Calculated properties

## Cu$_{3}$TaS$_{3}$Te (R3m), point defect Co$_\text{Cu}$, site fraction 1/12
PBEsol results
total magnetic moment per cell: 2 μ_B
maximum atom-resolved spin moment: 1.532 μ_B

## CuF$_{3}$ (copper(III) fluoride) (P6$_{3}$22), point defect Zn$_\text{Cu}$, site fraction 1/6
PBEsol results
total magnetic moment per cell: 1 μ_B
maximum atom-resolved spin moment: 0.773 μ_B

## Mg$_{2}$CdZn$_{2}$Te$_{5}$ (I$\bar{4}$m2), point defect Bi$_\text{Mg}$, site fraction 1/6
r²SCAN+D3(BJ)-ATM results
total magnetic moment per cell: 1 μ_B
maximum atom-resolved spin moment: 0.360 μ_B

## K$_{2}$TaNbO$_{6}$ (Imm2), neutral point defect v$_\text{O}$ (site 1 of 3), periodic cell with 30 atoms
TM results
remark: doubtful: the moment doesn't fit the electron count, so bands are partly filled on this k-mesh
total magnetic moment per cell: 0.749 μ_B
maximum atom-resolved spin moment: 0.085 μ_B